Calculated properties

Q: What does r2SCAN+rVV10 give for the hexagonal V₂AlC(0001)/413 MAX phase AlTi₄N₃(0001) interface?
A: The work of separation per unit area is 5.69 J/m^2, the minimum distance across the interface d_min is 2.88 Å and the work function of V₂AlC minus that of AlTi₄N₃ is -0.0969 eV.

Q: What does r2SCAN+rVV10 give for the palmierite-type Sr₃V₂O₈(011̄5)/tetragonal CuAlSe₂(103) interface?
A: The work of separation per unit area is 1.31 J/m^2, the minimum distance across the interface d_min is 1.81 Å and the interface dipole is -2.27 eV.

Task: estimate the r2SCAN+rVV10 result for the tetragonal Ga₂AsP(001) [zincblende (100)]/tetragonal SrMoO₄(001) interface.
Answer: work of separation per unit area 0.868 J/m^2, minimum distance across the interface d_min 2.06 Å and interface dipole 1.07 eV

Q: What does r2SCAN+rVV10 give for the pyroxene-type BiGaO₃(001)/cubic GaAs(110) interface?
A: The work of separation per unit area is 1.03 J/m^2, the minimum distance across the interface d_min is 1.91 Å and the interface dipole is -0.312 eV.

Task: estimate the r2SCAN+rVV10 result for the cubic RbAu(110)/rhombohedral Al₂O₃(0001) interface.
Answer: work of separation per unit area 1.23 J/m^2, minimum distance across the interface d_min 2.49 Å and interface dipole -1.05 eV

Q: What does r2SCAN+rVV10 give for the hexagonal YB₂(112̄0)/rhombohedral AlF₃(112̄0) interface, coincidence cell 4 (remark: this method failed a lab check: work of separation)?
A: The work of separation per unit area is 0.860 J/m^2.

Q: What does r2SCAN+rVV10 give for the monoclinic NbSe₃(001)/orthorhombic Sr₂Sn(100) interface (remark: this method failed a lab check: work of separation)?
A: The work of separation per unit area is 1.55 J/m^2.

Q: What does r2SCAN+rVV10 give for the cubic TmAu(110)/hexagonal WC(112̄0) interface, coincidence cell 2?
A: The work of separation per unit area is 3.84 J/m^2, the minimum distance across the interface d_min is 2.29 Å and the work function of TmAu minus that of WC is -1.26 eV.

Q: What does r2SCAN+rVV10 give for the cubic SiGe(110)/cubic Ar(100) interface?
A: The work of separation per unit area is 0.0410 J/m^2, the minimum distance across the interface d_min is 3.69 Å and the interface dipole is 0.255 eV.

Q: What does r2SCAN+rVV10 give for F-43m BeS(110) on R-3c Al2O3(0001), fit 3?
A: The work of separation per unit area is 0.729 J/m^2, the minimum distance across the interface d_min is 1.58 Å and the interface dipole is 1.45 eV.

Task: estimate the r2SCAN+rVV10 result for P63/mmc Ti2InN(0001) on Fm-3m TaN(100).
Answer: work of separation per unit area 4.00 J/m^2, minimum distance across the interface d_min 2.03 Å and work function of Ti₂InN minus that of TaN 1.76 eV

Q: What does r2SCAN+rVV10 give for the ferroelectric orthorhombic ZrO₂(110)/orthorhombic MgTe₂O₅(001) interface?
A: The work of separation per unit area is 0.870 J/m^2, the minimum distance across the interface d_min is 2.11 Å and the interface dipole is -0.0209 eV.